Crystal; Case; Functional; Remark; Result
an O vacancy near the interface of SiO2 on Si(001) (model 2); 5.0 Å into the amorphous SiO2 from interface 1, total charge +1, reaction: Si-H-Si → Si-Si + H on a nearby anion; HISS; "one path at one site in one model; not checked against measurements"; Ea,fwd 2.67 eV
the gas-phase dissociative electron attachment e⁻ + La(NH2)2 → La(NH2) + NH2⁻; -; r²SCAN-D4//ωB97X-D3(BJ); not checked against measurements; thermodynamic threshold energy at 0 K 3.19 eV